Calculated properties

- ordered Zr₀.₂Ti₀.₈N (R-3m, rhombohedral): GFN1-xTB (tight binding) mean atomic volume 9.3 Å³/atom
- lutetium indium gallium selenide (Lu₂InGaSe₆) (P-6m2, hexagonal): MACE-MPA-0+D3(BJ) (machine-learned potential) (remark: without LO-TO splitting) ω_max(Γ) 250 cm-1
- yttrium gallium nitride (YGa₂N₃) (P3m1, trigonal): PET-OMat-S (machine-learned potential) (remark: doubtful: the cell is unstable against strain in DFT) G_H 43.14 GPa, polycrystalline Young's modulus (Hill) 116.3 GPa, stiffness matrix element C11 220.5 GPa, stiffness matrix element C12 75.72 GPa, stiffness matrix element C13 69.80 GPa, stiffness matrix element C33 287.8 GPa
- SnLi₄SiP₄ (Amm2, orthorhombic): DFT-PBE (remark: doubtful: it includes the strain energy of another functional's geometry) heat of formation -0.15 eV atom⁻¹
- Mo₂Si₅C₇ (R3m, rhombohedral), pressure: 2 GPa: rSCAN N(E) within ~0.4 eV of E_F 0.253 states/eV per atom
- Pd-Co compound Pd₂Co₃ (R-3m, rhombohedral), biaxial ε_∥ = -0.8%, (001) plane: DFT-PBEsol mean atomic volume 12.2 Å³/atom
- LiLaV2O7 (I-4m2), +3% uniaxial strain along [110]: GW (G₀W₀@PBE) computed band gap 1.65 eV
- Mg-La-Ni-Cu compound Mg₂LaNi₆Cu₃ (P6₃/mmc, hexagonal): DFT-PBE heat of formation -0.22 eV atom⁻¹
- hexagonal diamond Si (P63/mmc): DFT-PBEsol wavenumber of the lowest-lying optical phonon at the Brillouin zone centre (negative if imaginary) 94.08 cm-1
- Li-Ag-Al compound LiAg₂Al (Pm-3m, cubic): DFT (LDA) (remark: doubtful: it includes the strain energy of another functional's geometry) total energy with respect to the Fm-3m-ordered phase 64.15 meV/atom
- hafnium molybdenum titanium sulfide (Hf₂MoTiS₈), 2D sheet: DFT-PBEsol mean nearest-neighbour distance 2.442 Å, out-of-plane distance between the outermost atoms 3.068 Å, length of lattice vector a 3.414 Å, b lattice parameter 11.90 Å, mean distance between the molybdenum site and the 6 closest atoms 2.439 Å
- Pt-Pb compound PtPb₄ (Ccce, orthorhombic): DFT-PBE N(E) within ~0.4 eV of E_F 0.460 states/eV per atom, frequency of the highest optical mode at Γ in the computed cell 111.3 cm-1